Relaxed structures from a DFT study of an As vacancy near the interface of pseudomorphic Al0.25Ga0.75As on GaAs(001)

They can include metastable forms and reference structures, such as a clean host or a free molecule. Learned potentials proposed many of the starting structures, and made any amorphous part.

A periodic cell (Al12As95Ga84, charge -2, net moment 1 μB), relaxed in r2SCAN:
191
Lattice="11.3359 0 0 0 11.3359 0 0 0 34.0223" pbc="T T T"
As 1.444 1.442 0.682
As 7.112 1.439 0.688
As 4.282 4.278 0.688
As 9.949 4.279 0.681
As 1.444 7.113 0.69
As 7.114 7.108 0.681
As 4.285 9.946 0.681
As 9.957 9.947 0.691
Ga 2.859 0.021 2.096
Ga 8.525 0.018 2.101
Ga 0.021 2.853 2.097
Ga 5.69 2.852 2.101
Ga 2.855 5.687 2.101
Ga 8.523 5.686 2.098
Ga 0.027 8.524 2.107
Ga 5.691 8.52 2.097
As 4.271 1.434 3.527
As 9.939 1.435 3.526
As 1.435 4.268 3.526
As 7.104 4.269 3.526
As 4.272 7.102 3.525
As 9.939 7.102 3.525
As 1.441 9.94 3.528
As 7.104 9.936 3.525
Ga 0.014 0.013 4.942
Ga 5.681 0.01 4.942
Ga 2.846 2.845 4.941
Ga 8.515 2.845 4.942
Ga 0.012 5.679 4.942
Ga 5.681 5.679 4.942
Ga 2.849 8.514 4.942
Ga 8.514 8.512 4.941
As 1.427 1.427 6.365
As 7.095 1.426 6.364
As 4.261 4.26 6.364
As 9.929 4.26 6.364
As 1.427 7.095 6.363
As 7.095 7.094 6.364
As 4.262 9.928 6.365
As 9.929 9.928 6.363
Ga 2.837 0.003 7.785
Ga 8.504 0.002 7.784
Ga 0.002 2.837 7.784
Ga 5.67 2.836 7.784
Ga 2.836 5.67 7.784
Ga 8.505 5.67 7.784
Ga 0.003 8.505 7.783
Ga 5.671 8.504 7.784
As 4.25 1.418 9.203
As 9.918 1.419 9.202
As 1.417 4.252 9.203
As 7.085 4.252 9.202
As 4.251 7.086 9.202
As 9.919 7.086 9.202
As 1.417 9.92 9.203
As 7.084 9.92 9.203
Ga 2.826 2.828 10.627
Ga 8.494 2.829 10.627
Ga 5.661 5.662 10.626
Ga 11.328 5.662 10.626
Ga 2.827 8.496 10.626
Ga 8.494 8.496 10.626
Ga 5.659 11.329 10.628
Ga 11.328 11.331 10.626
As 1.405 1.41 12.043
As 7.074 1.41 12.04
As 4.24 4.244 12.04
As 9.909 4.244 12.041
As 1.407 7.077 12.039
As 7.075 7.078 12.041
As 4.24 9.91 12.043
As 9.908 9.913 12.039
Ga 5.649 2.819 13.467
Ga 11.317 2.821 13.471
Ga 2.817 5.654 13.468
Ga 8.485 5.655 13.47
Ga 5.651 8.487 13.471
Ga 11.319 8.489 13.464
Ga 2.813 11.32 13.471
Ga 8.484 11.322 13.468
As 4.229 1.401 14.877
As 9.896 1.403 14.881
As 1.399 4.237 14.88
As 7.064 4.235 14.878
As 4.23 7.067 14.881
As 9.901 7.073 14.877
As 1.392 9.9 14.881
As 7.066 9.904 14.88
Ga 2.806 2.809 16.313
Ga 8.47 2.811 16.314
Ga 5.639 5.64 16.312
Ga 11.313 5.653 16.308
Ga 2.805 8.477 16.314
Ga 8.481 8.484 16.312
Ga 5.637 11.313 16.309
Ga 11.304 11.314 16.313
As 1.389 1.386 17.715
As 7.043 1.395 17.72
As 4.224 4.219 17.723
As 9.893 4.232 17.708
As 1.392 7.058 17.727
As 7.056 7.063 17.709
As 4.216 9.899 17.714
As 9.884 9.904 17.728
Ga 11.3 2.804 19.139
Ga 8.469 5.641 19.138
Ga 5.628 8.471 19.139
Ga 5.616 2.787 19.175
Ga 2.8 5.622 19.163
Ga 11.321 8.496 19.156
Ga 2.8 11.307 19.167
Ga 8.444 11.31 19.164
As 9.873 1.399 20.544
As 7.053 4.22 20.55
As 4.222 7.051 20.548
As 9.884 7.068 20.532
As 4.202 1.376 20.596
As 1.398 4.175 20.562
As 1.394 9.896 20.581
As 6.995 9.905 20.564
Al 11.307 5.624 21.928
Ga 8.443 8.485 21.944
Al 0.001 0.05 21.997
Ga 8.453 2.797 21.994
Al 5.626 5.623 21.979
Ga 2.881 8.512 22.021
Ga 2.73 2.709 22.086
Al 5.53 11.236 22.078
As 1.4 7.025 23.306
As 9.867 9.91 23.302
As 7.019 1.38 23.39
As 4.226 4.194 23.392
As 9.891 4.242 23.364
As 7.056 7.058 23.366
As 1.447 1.23 23.549
As 4.045 9.973 23.575
Ga 0.029 2.802 24.72
Ga 5.624 8.533 24.727
Ga 0.048 8.557 24.674
Ga 2.817 5.655 24.78
Ga 8.501 5.675 24.794
Ga 8.487 11.314 24.776
Ga 5.578 2.739 24.883
As 4.092 1.251 26.105
As 9.959 7.123 26.148
Ga 1.463 9.928 26.075
As 9.908 1.448 26.174
As 1.423 4.228 26.203
As 7.074 4.242 26.184
As 4.28 7.076 26.184
As 7.064 9.921 26.203
Al 0.081 0.13 27.587
Al 5.651 0.102 27.554
Ga 2.946 2.809 27.55
Ga 8.516 2.87 27.616
Al 0.042 5.711 27.567
Al 5.703 5.684 27.613
Ga 8.543 8.534 27.57
Ga 2.948 8.622 27.578
As 7.114 1.435 29.029
As 4.28 4.28 29.03
As 9.964 4.296 29.017
As 7.128 7.117 29.021
As 1.475 7.151 28.975
As 9.996 9.966 28.974
As 1.474 1.492 29.053
As 4.348 9.972 29.061
Ga 2.871 0.025 30.433
Ga 8.56 0.031 30.413
Ga 0.041 2.889 30.448
Ga 5.7 2.862 30.433
Ga 2.869 5.719 30.413
Ga 8.537 5.696 30.432
Ga 0.045 8.533 30.405
Ga 5.731 8.536 30.454
As 4.284 1.445 31.874
As 9.96 1.451 31.866
As 1.458 4.307 31.874
As 7.118 4.279 31.869
As 4.289 7.118 31.867
As 9.96 7.12 31.856
As 1.448 9.944 31.865
As 7.151 9.954 31.875
Al 0.033 0.025 33.273
Al 5.706 0.026 33.272
Ga 2.866 2.866 33.275
Ga 8.531 2.857 33.277
Al 0.03 5.705 33.278
Al 5.696 5.692 33.275
Ga 2.865 8.529 33.276
Ga 8.548 8.527 33.283

A periodic cell (Al12As95Ga84, charge -1), relaxed in r2SCAN:
191
Lattice="11.3359 0 0 0 11.3359 0 0 0 34.0223" pbc="T T T"
As 1.426 1.436 0.646
As 1.409 7.063 0.646
As 7.082 1.408 0.656
As 4.251 4.256 0.658
As 9.93 4.253 0.656
As 7.09 7.09 0.656
As 4.253 9.922 0.659
As 9.93 9.921 0.663
Ga 2.838 0.013 2.073
Ga 0.005 2.834 2.079
Ga 5.669 2.833 2.076
Ga 2.833 5.669 2.08
Ga 8.506 5.669 2.075
Ga 0.002 8.489 2.075
Ga 5.672 8.506 2.079
Ga 8.503 11.332 2.081
As 4.255 1.419 3.509
As 9.921 1.417 3.505
As 1.418 4.252 3.51
As 7.087 4.252 3.502
As 4.253 7.086 3.504
As 9.92 7.083 3.509
As 1.419 9.92 3.495
As 7.086 9.92 3.51
Ga 5.67 0.001 4.93
Ga 2.835 2.835 4.929
Ga 8.503 2.834 4.925
Ga 0.001 5.667 4.93
Ga 5.669 5.668 4.925
Ga 2.836 8.506 4.923
Ga 8.503 8.501 4.929
Ga 0.002 11.332 4.923
As 1.417 1.415 6.351
As 7.087 1.418 6.354
As 4.252 4.252 6.354
As 9.919 4.25 6.354
As 1.419 7.088 6.351
As 7.085 7.084 6.354
As 4.251 9.919 6.354
As 9.92 9.919 6.353
Ga 2.833 0 7.777
Ga 8.503 0 7.777
Ga 0 2.833 7.777
Ga 5.668 2.834 7.777
Ga 2.834 5.669 7.777
Ga 8.502 5.667 7.777
Ga 0.001 8.502 7.777
Ga 5.667 8.502 7.777
As 4.25 1.417 9.2
As 9.919 1.417 9.202
As 1.417 4.251 9.201
As 7.085 4.251 9.201
As 4.25 7.085 9.202
As 9.919 7.085 9.2
As 1.417 9.919 9.201
As 7.085 9.919 9.201
Ga 0 0 10.627
Ga 5.666 0 10.627
Ga 2.833 2.833 10.627
Ga 8.501 2.834 10.627
Ga 5.667 5.668 10.627
Ga 11.335 5.669 10.627
Ga 2.832 8.502 10.627
Ga 8.501 8.501 10.627
As 7.082 1.418 12.049
As 4.25 4.251 12.048
As 9.917 4.252 12.049
As 7.084 7.084 12.049
As 4.249 9.919 12.049
As 9.917 9.92 12.049
As 1.416 1.415 12.051
As 1.414 7.087 12.051
Ga 8.499 0.001 13.475
Ga 5.666 2.835 13.478
Ga 11.334 2.834 13.475
Ga 2.832 5.667 13.475
Ga 8.499 5.667 13.478
Ga 5.666 8.5 13.475
Ga 11.332 8.506 13.48
Ga 2.832 11.332 13.481
As 4.248 1.417 14.898
As 9.915 1.419 14.894
As 1.415 4.25 14.893
As 7.082 4.251 14.901
As 4.249 7.083 14.895
As 9.915 7.086 14.898
As 1.413 9.919 14.906
As 7.082 9.918 14.893
Ga 11.332 0.011 16.33
Ga 2.828 2.833 16.327
Ga 8.501 2.833 16.33
Ga 0 5.669 16.323
Ga 5.662 5.668 16.328
Ga 2.829 8.489 16.331
Ga 8.496 8.504 16.326
Ga 5.666 11.333 16.322
As 7.085 1.408 17.743
As 4.243 4.25 17.745
As 9.921 4.255 17.742
As 7.074 7.09 17.745
As 4.24 9.922 17.736
As 9.922 9.918 17.739
As 1.404 1.436 17.755
As 1.419 7.063 17.755
Ga 5.658 2.825 19.163
Ga 0.001 2.867 19.205
Ga 2.823 5.635 19.207
Ga 8.506 5.676 19.163
Ga 0.01 8.505 19.166
Ga 5.645 8.505 19.173
Ga 2.814 11.331 19.166
Ga 8.51 11.332 19.175
As 4.225 1.416 20.578
As 9.939 1.412 20.594
As 7.084 4.248 20.561
As 4.217 7.095 20.598
As 9.936 7.085 20.578
As 1.415 9.916 20.595
As 7.076 9.916 20.58
As 1.412 4.25 20.686
Al 5.643 0.002 21.988
Ga 8.514 2.845 21.987
Al 5.648 5.655 21.972
Ga 8.514 8.498 21.991
Al 0.013 11.33 22.049
Ga 2.805 2.736 22.107
Al 0.028 5.769 22.1
Ga 2.796 8.492 22.071
As 7.04 1.456 23.367
As 9.96 4.234 23.401
As 4.208 4.279 23.403
As 7.114 7.036 23.361
As 4.269 9.905 23.425
As 9.888 9.931 23.411
As 1.487 1.212 23.595
As 1.307 7.294 23.611
Ga 8.451 0.031 24.756
Ga 0.036 2.78 24.807
Ga 5.641 2.863 24.801
Ga 8.524 5.644 24.803
Ga 2.784 5.734 24.802
Ga 5.721 8.465 24.759
Ga 2.908 10.968 25.229
Ga 11.246 8.937 25.272
As 4.294 1.421 26.232
As 9.917 1.375 26.185
As 7.086 4.25 26.209
As 1.417 4.25 26.214
As 4.255 7.127 26.183
As 9.881 7.085 26.216
As 7.087 9.915 26.207
Ga 2.906 8.94 27.235
Al 11.301 10.946 27.243
Al 5.732 0.045 27.638
Ga 2.804 2.777 27.612
Ga 8.542 2.839 27.618
Al 0.029 5.732 27.6
Al 5.635 5.667 27.61
Ga 8.456 8.453 27.641
As 1.334 1.213 28.826
As 1.503 7.286 28.82
As 4.218 4.239 29.008
As 9.966 4.27 29.007
As 9.909 9.894 28.993
As 4.298 9.96 29.016
As 7.128 1.453 29.053
As 7.048 7.045 29.053
Ga 0.019 2.739 30.323
Ga 2.816 5.765 30.32
Ga 2.813 0.005 30.374
Ga 8.534 0.005 30.426
Ga 5.658 2.851 30.437
Ga 8.519 5.65 30.437
Ga 0.03 8.492 30.367
Ga 5.655 8.493 30.438
As 1.418 4.249 31.736
As 4.23 1.416 31.829
As 9.945 1.413 31.849
As 4.23 7.087 31.849
As 9.944 7.089 31.828
As 1.419 9.918 31.832
As 7.095 9.92 31.84
As 7.088 4.251 31.863
Al 5.661 0.001 33.242
Ga 2.832 2.869 33.22
Al 0.009 5.637 33.213
Ga 8.512 2.828 33.263
Al 5.664 5.675 33.258
Ga 2.822 8.508 33.262
Ga 8.519 8.503 33.251
Al 0.019 11.331 33.258

A periodic cell (Al12As95Ga84, charge -1), relaxed in r2SCAN:
191
Lattice="11.3359 0 0 0 11.3359 0 0 0 34.0223" pbc="T T T"
As 4.273 9.927 0.646
As 9.9 9.91 0.646
As 1.415 1.406 0.663
As 7.083 1.406 0.656
As 4.247 4.246 0.656
As 9.928 4.254 0.656
As 1.414 7.083 0.66
As 7.08 7.085 0.659
Ga 0.004 2.833 2.081
Ga 5.667 2.83 2.075
Ga 2.83 5.664 2.08
Ga 8.503 5.668 2.076
Ga 5.667 8.503 2.08
Ga 11.323 8.498 2.072
Ga 2.847 11.334 2.075
Ga 8.502 11.331 2.08
As 4.253 1.416 3.509
As 9.919 1.415 3.505
As 1.416 4.25 3.511
As 7.084 4.249 3.502
As 4.25 7.083 3.505
As 9.917 7.082 3.509
As 1.416 9.916 3.495
As 7.084 9.918 3.51
Ga 5.669 -0.001 4.931
Ga 2.835 2.833 4.93
Ga 8.502 2.833 4.926
Ga -0.001 5.667 4.93
Ga 5.668 5.667 4.926
Ga 2.83 8.5 4.923
Ga 8.501 8.501 4.929
Ga 0.004 11.335 4.923
As 1.417 1.416 6.353
As 7.086 1.417 6.354
As 9.918 4.25 6.354
As 4.252 4.252 6.354
As 1.417 7.085 6.354
As 7.084 7.084 6.354
As 4.248 9.917 6.352
As 9.921 9.919 6.351
Ga 2.834 -0.001 7.777
Ga 8.503 0 7.777
Ga 0 2.833 7.777
Ga 5.669 2.834 7.777
Ga 2.834 5.669 7.777
Ga 8.502 5.668 7.777
Ga 0 8.503 7.777
Ga 5.667 8.502 7.777
As 4.25 1.417 9.2
As 9.919 1.417 9.202
As 1.417 4.252 9.201
As 7.085 4.252 9.201
As 4.25 7.086 9.202
As 9.919 7.086 9.2
As 1.417 9.92 9.201
As 7.085 9.92 9.201
Ga 0 0.001 10.627
Ga 5.667 0.002 10.627
Ga 2.834 2.835 10.627
Ga 8.502 2.836 10.627
Ga 0 5.67 10.627
Ga 5.668 5.669 10.627
Ga 2.834 8.504 10.628
Ga 8.503 8.504 10.627
As 1.416 1.419 12.049
As 7.084 1.42 12.049
As 4.252 4.252 12.049
As 9.918 4.254 12.049
As 1.417 7.088 12.049
As 7.085 7.087 12.048
As 4.249 9.922 12.051
As 9.921 9.92 12.051
Ga 2.83 0.004 13.48
Ga 8.502 0.003 13.475
Ga -0.001 2.837 13.475
Ga 5.669 2.837 13.479
Ga 2.836 5.671 13.475
Ga 8.501 5.671 13.478
Ga 0.004 8.505 13.481
Ga 5.669 8.505 13.475
As 4.25 1.422 14.898
As 9.917 1.422 14.894
As 1.417 4.254 14.893
As 7.085 4.255 14.901
As 4.253 7.088 14.895
As 9.918 7.089 14.898
As 1.417 9.924 14.906
As 7.085 9.922 14.893
Ga 5.667 0.001 16.323
Ga 11.324 0.005 16.33
Ga 2.832 2.84 16.326
Ga 8.503 2.836 16.33
Ga 0.003 5.671 16.322
Ga 5.667 5.674 16.328
Ga 2.846 8.508 16.331
Ga 8.503 8.509 16.327
As 1.417 1.415 17.739
As 7.081 1.415 17.742
As 4.245 4.263 17.745
As 9.927 4.252 17.743
As 1.413 7.097 17.735
As 7.086 7.093 17.745
As 4.272 9.917 17.755
As 9.9 9.933 17.755
Ga 8.469 0 19.205
Ga 0.004 2.827 19.175
Ga 5.66 2.831 19.162
Ga 2.831 5.692 19.173
Ga 8.511 5.679 19.163
Ga 0.004 8.522 19.166
Ga 5.7 8.513 19.207
Ga 2.831 11.327 19.166
As 4.251 1.401 20.578
As 9.923 1.398 20.594
As 1.419 4.261 20.58
As 7.088 4.253 20.561
As 4.241 7.12 20.598
As 9.92 7.112 20.578
As 1.419 9.922 20.595
As 7.086 9.924 20.686
Ga 2.838 2.823 21.99
Ga 8.49 2.823 21.987
Al 5.681 5.689 21.972
Al 11.334 5.695 21.989
Al 0.005 11.324 22.048
Ga 2.843 8.54 22.071
Ga 8.6 8.531 22.107
Al 5.566 11.309 22.1
As 1.405 1.449 23.41
As 7.102 1.377 23.4
As 4.299 4.223 23.361
As 9.879 4.297 23.366
As 1.43 7.068 23.426
As 7.057 7.128 23.404
As 10.123 9.849 23.595
As 4.042 10.029 23.611
Ga 5.692 2.813 24.803
Ga 11.305 2.886 24.756
Ga 2.87 5.616 24.759
Ga 8.473 5.696 24.802
Ga 5.602 8.553 24.803
Ga 8.556 11.3 24.806
Ga 0.368 8.43 25.232
Ga 2.399 0.092 25.27
As 9.961 1.419 26.185
As 4.251 1.455 26.216
As 1.421 4.249 26.207
As 7.087 4.251 26.209
As 9.915 7.043 26.233
As 4.209 7.081 26.184
As 7.086 9.919 26.215
Al 0.392 0.033 27.241
Ga 2.398 8.429 27.238
Ga 8.497 2.793 27.618
Ga 2.883 2.88 27.641
Al 11.291 5.604 27.638
Al 5.67 5.701 27.611
Ga 8.559 8.532 27.613
Al 5.604 11.307 27.599
As 4.05 9.834 28.821
As 10.123 10.003 28.827
As 1.441 1.426 28.992
As 7.066 1.37 29.008
As 1.376 7.037 29.017
As 7.097 7.117 29.008
As 9.883 4.208 29.053
As 4.292 4.288 29.053
Ga 5.571 8.52 30.32
Ga 8.597 11.317 30.324
Ga 5.686 2.817 30.437
Ga 11.331 2.801 30.426
Ga 2.843 5.68 30.438
Ga 8.485 5.678 30.437
Ga 11.33 8.523 30.374
Ga 2.843 11.306 30.367
As 7.086 9.918 31.737
As 4.247 1.391 31.828
As 9.922 1.391 31.85
As 1.416 4.24 31.84
As 4.249 7.106 31.849
As 9.92 7.106 31.829
As 1.418 9.917 31.832
As 7.085 4.247 31.863
Al 0 5.675 33.242
Ga 8.467 8.504 33.22
Al 5.699 11.327 33.213
Ga 2.833 2.816 33.251
Ga 8.508 2.824 33.263
Al 5.661 5.672 33.258
Ga 2.828 8.514 33.262
Al 0.005 11.317 33.258

A periodic cell (Al12As95Ga84, charge -1), relaxed in r2SCAN:
191
Lattice="11.3359 0 0 0 11.3359 0 0 0 34.0223" pbc="T T T"
As 1.434 1.387 0.685
As 7.111 1.396 0.675
As 4.268 4.236 0.681
As 9.944 4.232 0.676
As 1.431 7.056 0.664
As 7.097 7.068 0.687
As 4.283 9.909 0.666
As 9.934 9.9 0.672
Ga 0.021 2.815 2.095
Ga 5.688 2.816 2.09
Ga 8.521 5.65 2.093
Ga 2.848 5.654 2.094
Ga 0.014 8.478 2.084
Ga 5.68 8.49 2.096
Ga 2.859 11.314 2.093
Ga 8.524 11.318 2.095
As 4.267 1.404 3.519
As 9.934 1.404 3.522
As 1.429 4.24 3.521
As 7.098 4.238 3.519
As 4.261 7.074 3.521
As 9.932 7.071 3.519
As 1.431 9.9 3.513
As 7.097 9.909 3.521
Ga 2.848 2.824 4.935
Ga 8.514 2.823 4.936
Ga 0.012 5.658 4.937
Ga 5.679 5.658 4.934
Ga 2.843 8.491 4.937
Ga 8.514 8.492 4.934
Ga 0.015 11.322 4.932
Ga 5.681 11.327 4.938
As 1.425 1.411 6.358
As 7.092 1.413 6.362
As 4.258 4.247 6.36
As 9.925 4.246 6.36
As 1.423 7.079 6.362
As 7.091 7.08 6.359
As 4.257 9.914 6.359
As 9.927 9.913 6.359
Ga 0.006 2.83 7.777
Ga 5.674 2.832 7.779
Ga 2.84 5.665 7.779
Ga 8.507 5.665 7.778
Ga 0.005 8.499 7.779
Ga 5.673 8.499 7.778
Ga 2.84 11.333 7.779
Ga 8.508 11.332 7.778
As 4.252 1.42 9.201
As 9.92 1.419 9.201
As 1.417 4.253 9.201
As 7.086 4.254 9.201
As 4.251 7.088 9.201
As 9.919 7.087 9.201
As 1.418 9.922 9.201
As 7.085 9.921 9.201
Ga -0.001 0.005 10.621
Ga 5.667 0.004 10.622
Ga 2.833 2.839 10.621
Ga 8.501 2.838 10.621
Ga -0.001 5.672 10.622
Ga 5.667 5.673 10.621
Ga 2.833 8.507 10.622
Ga 8.501 8.506 10.622
As 1.411 1.428 12.04
As 7.079 1.427 12.042
As 4.246 4.261 12.042
As 9.913 4.261 12.043
As 1.411 7.095 12.042
As 7.079 7.095 12.042
As 4.244 9.93 12.044
As 9.914 9.928 12.041
Ga 2.824 0.016 13.465
Ga 8.496 0.011 13.464
Ga 5.661 2.846 13.465
Ga 11.329 2.846 13.464
Ga 2.828 5.681 13.464
Ga 8.494 5.68 13.464
Ga 5.66 8.513 13.464
Ga 11.329 8.514 13.465
As 4.238 1.436 14.883
As 9.907 1.434 14.883
As 1.407 4.268 14.881
As 7.073 4.268 14.885
As 4.239 7.103 14.884
As 9.905 7.103 14.882
As 1.402 9.941 14.885
As 7.074 9.935 14.881
Ga 5.655 0.018 16.302
Ga 11.316 0.019 16.314
Ga 8.488 2.85 16.307
Ga 2.822 2.857 16.311
Ga 5.653 5.686 16.309
Ga 11.324 5.687 16.302
Ga 2.823 8.529 16.305
Ga 8.487 8.52 16.31
As 1.402 1.439 17.722
As 7.062 1.438 17.72
As 4.233 4.28 17.731
As 9.905 4.273 17.718
As 1.394 7.119 17.712
As 7.065 7.108 17.727
As 4.243 9.943 17.725
As 9.887 9.946 17.734
Ga 2.826 0.03 19.15
Ga 11.318 2.856 19.145
Ga 2.814 5.72 19.142
Ga 8.482 5.685 19.143
Ga 11.315 8.531 19.145
Ga 8.456 0.022 19.166
Ga 5.648 2.851 19.15
Ga 5.654 8.527 19.162
As 1.402 4.295 20.542
As 4.236 1.444 20.576
As 9.892 1.438 20.556
As 7.064 4.274 20.561
As 4.224 7.13 20.581
As 9.888 7.117 20.561
As 1.406 9.942 20.554
As 7.026 9.96 20.613
Al 0.02 0.057 21.964
Ga 8.474 2.848 21.988
Ga 2.819 2.886 21.977
Al 5.65 5.7 21.983
Al 11.301 5.681 21.966
Ga 8.457 8.517 21.997
Ga 2.848 8.593 22.025
Al 5.56 0.004 22.082
As 7.075 1.418 23.403
As 1.405 1.486 23.352
As 4.252 4.285 23.401
As 9.88 4.288 23.392
As 1.446 7.074 23.378
As 7.019 7.135 23.424
As 9.919 9.972 23.389
As 4.063 10.041 23.573
Ga 11.117 8.273 24.628
Ga 5.666 2.846 24.82
Ga 11.294 2.83 24.782
Ga 8.44 5.675 24.808
Ga 5.553 8.551 24.845
Ga 8.506 0.037 24.862
Ga 2.854 5.68 24.872
Ga 2.414 0.074 25.159
As 10.087 1.277 26.245
As 4.256 1.428 26.198
As 1.423 4.215 26.216
As 7.087 4.246 26.244
As 7.076 9.918 26.224
As 9.89 7.047 26.274
As 4.1 7.217 26.308
Al 0.667 10.982 27.207
Ga 8.577 2.742 27.602
Ga 2.895 2.829 27.65
Al 5.63 5.732 27.613
Ga 2.392 8.753 27.595
Al 5.637 11.333 27.624
Al 0.044 5.627 27.652
Ga 8.54 8.571 27.674
As 1.473 1.308 28.944
As 10.134 9.98 28.879
As 7.114 1.375 29.023
As 9.936 4.206 29.026
As 7.114 7.085 29.027
As 4.21 9.875 28.994
As 4.298 4.263 29.054
As 1.428 7.025 29.088
Ga 0.033 2.733 30.376
Ga 5.715 2.812 30.441
Ga 8.522 5.644 30.44
Ga 5.663 8.493 30.418
Ga 11.323 8.478 30.416
Ga 2.89 11.324 30.44
Ga 8.609 11.281 30.353
Ga 2.856 5.629 30.477
As 9.946 1.376 31.848
As 1.428 4.172 31.846
As 1.436 9.896 31.848
As 7.135 9.903 31.814
As 4.29 1.404 31.874
As 7.111 4.234 31.874
As 4.272 7.072 31.875
As 9.929 7.066 31.869
Al 0.022 5.627 33.25
Ga 2.856 2.801 33.286
Ga 8.536 2.807 33.268
Al 5.686 5.654 33.281
Ga 2.846 8.494 33.273
Ga 8.507 8.48 33.27
Al 0.029 11.304 33.266
Al 5.719 11.312 33.252

A periodic cell (Al12As95Ga84, charge -1), relaxed in r2SCAN:
191
Lattice="11.3359 0 0 0 11.3359 0 0 0 34.0223" pbc="T T T"
As 1.384 1.382 0.69
As 7.054 1.386 0.683
As 4.223 4.225 0.68
As 9.893 4.223 0.689
As 1.387 7.053 0.683
As 7.047 7.055 0.689
As 4.226 9.893 0.685
As 9.878 9.892 0.675
Ga 5.646 2.815 2.101
Ga 11.316 2.813 2.108
Ga 2.814 5.647 2.103
Ga 8.48 5.649 2.104
Ga 5.644 8.484 2.107
Ga 11.307 8.48 2.095
Ga 2.812 11.311 2.106
Ga 8.48 11.317 2.104
As 4.233 1.399 3.526
As 9.9 1.398 3.529
As 1.399 4.234 3.528
As 7.066 4.234 3.527
As 4.232 7.066 3.529
As 9.9 7.067 3.527
As 1.393 9.898 3.525
As 7.066 9.903 3.528
Ga 2.825 2.824 4.945
Ga 8.492 2.825 4.946
Ga 5.658 5.659 4.946
Ga 11.326 5.659 4.946
Ga 2.821 8.491 4.945
Ga 8.492 8.493 4.946
Ga 5.658 11.328 4.946
Ga 11.326 11.325 4.946
As 1.41 1.41 6.367
As 7.078 1.41 6.367
As 4.244 4.244 6.367
As 9.912 4.245 6.367
As 1.409 7.078 6.369
As 7.078 7.078 6.367
As 4.243 9.912 6.366
As 9.912 9.912 6.368
Ga 2.836 0.002 7.788
Ga 8.503 0.002 7.788
Ga 0.002 2.836 7.788
Ga 5.67 2.836 7.788
Ga 2.836 5.669 7.788
Ga 8.504 5.67 7.789
Ga 0.002 8.504 7.789
Ga 5.67 8.504 7.787
As 4.256 1.421 9.208
As 9.923 1.421 9.207
As 1.422 4.256 9.209
As 7.09 4.255 9.207
As 4.256 7.088 9.207
As 9.924 7.09 9.209
As 1.422 9.923 9.208
As 7.091 9.923 9.208
Ga 0.013 0.013 10.629
Ga 5.682 0.013 10.63
Ga 2.848 2.847 10.63
Ga 8.515 2.846 10.63
Ga 0.014 5.683 10.633
Ga 5.681 5.68 10.63
Ga 2.848 8.514 10.629
Ga 8.517 8.515 10.632
As 1.432 1.433 12.046
As 7.101 1.432 12.05
As 4.268 4.266 12.05
As 9.935 4.266 12.046
As 7.101 7.099 12.046
As 4.268 9.933 12.046
As 1.436 7.103 12.051
As 9.938 9.936 12.051
Ga 2.859 0.024 13.467
Ga 8.527 0.024 13.475
Ga 0.024 2.858 13.47
Ga 5.693 2.857 13.476
Ga 2.86 5.692 13.475
Ga 8.526 5.691 13.47
Ga 0.031 8.531 13.479
Ga 5.694 8.525 13.47
As 4.274 1.439 14.886
As 9.947 1.446 14.89
As 1.443 4.275 14.887
As 7.114 4.277 14.891
As 4.282 7.112 14.89
As 9.948 7.111 14.882
As 7.113 9.941 14.887
As 1.454 9.954 14.897
Ga 0.039 0.045 16.321
Ga 5.699 0.028 16.309
Ga 2.865 2.863 16.313
Ga 8.54 2.87 16.32
Ga 0.035 5.704 16.309
Ga 5.707 5.705 16.317
Ga 2.882 8.541 16.322
Ga 8.544 8.534 16.312
As 7.118 1.444 17.717
As 1.449 1.469 17.747
As 4.284 4.285 17.718
As 9.959 4.297 17.733
As 1.45 7.13 17.717
As 7.137 7.118 17.731
As 4.309 9.95 17.747
As 9.966 9.953 17.721
Ga 8.547 0.036 19.139
Ga 5.709 2.871 19.137
Ga 2.873 5.717 19.133
Ga 2.868 0.032 19.155
Ga 0.044 2.91 19.184
Ga 8.557 5.717 19.174
Ga 5.757 8.544 19.18
Ga 0.051 8.55 19.162
As 4.293 1.461 20.547
As 4.316 7.104 20.541
As 9.944 1.464 20.55
As 7.131 4.281 20.559
As 1.447 4.373 20.597
As 9.974 7.145 20.594
As 7.207 9.943 20.606
As 1.465 9.955 20.581
Al 5.738 0.04 21.944
Ga 2.877 2.911 21.946
Al 0.001 0.044 21.982
Ga 8.547 2.879 21.999
Al 5.729 5.703 21.985
Ga 2.918 8.51 21.973
Al 0.054 5.811 22.089
Ga 8.656 8.563 22.122
As 1.439 1.506 23.299
As 4.332 9.961 23.328
As 7.126 1.434 23.392
As 4.3 4.278 23.383
As 9.945 4.317 23.413
As 7.138 7.106 23.416
As 1.49 7.269 23.527
As 10.16 9.936 23.574
Ga 2.609 11.158 24.66
Ga 5.621 2.77 24.811
Ga 0.05 2.872 24.771
Ga 2.877 5.698 24.789
Ga 5.672 8.518 24.789
Ga 8.541 11.303 24.777
Ga 8.56 5.728 24.894
Ga 0.981 9.23 25.162
As 4.117 1.286 26.12
As 10.065 7.212 26.118
As 9.947 1.412 26.182
As 7.055 4.233 26.198
As 1.421 4.286 26.215
As 4.209 7.142 26.232
As 7.096 9.914 26.216
Ga 2.423 8.513 27.424
Ga 8.516 8.396 27.548
Ga 2.819 2.793 27.555
Ga 8.457 2.804 27.634
Al 5.625 5.66 27.616
Al 11.235 5.677 27.587
Al 5.571 11.279 27.572
Al 11.2 0.018 27.733
As 4.083 9.835 28.905
As 1.412 1.375 29.017
As 7.016 1.355 29.004
As 4.218 4.209 29.015
As 9.881 4.217 29.033
As 7.052 7.062 29.024
As 1.347 7.004 29.059
As 9.863 9.837 29.051
Ga 5.638 2.8 30.434
Ga 11.284 2.792 30.439
Ga 2.796 5.616 30.442
Ga 8.459 5.64 30.444
Ga 5.559 8.471 30.364
Ga 2.824 11.274 30.425
Ga 8.438 11.299 30.442
Ga 11.314 8.444 30.468
As 7.004 9.868 31.835
As 4.217 1.38 31.86
As 9.873 1.373 31.866
As 1.381 4.198 31.871
As 7.05 4.217 31.87
As 4.211 7.05 31.858
As 9.873 7.05 31.885
As 1.388 9.89 31.873
Ga 2.803 2.792 33.286
Ga 8.471 2.807 33.286
Al 5.635 5.643 33.275
Al 11.305 5.632 33.281
Ga 2.805 8.471 33.282
Ga 8.443 8.474 33.272
Al 5.636 11.307 33.273
Al 11.303 11.304 33.281
